Simulation summary

crystal  symmetry  theory  bulk-to-shear modulus ratio  longitudinal wave velocity [km s⁻¹]  transverse speed of sound [km s⁻¹]  mean acoustic wave velocity [km s⁻¹]  TD [K]  theoretical minimum κL [W/(m·K)]
Am₂Ti₂O₅S₂  I4/mmm  DFT (r2SCAN)  2.11  5.54  2.98  3.33  399  1.0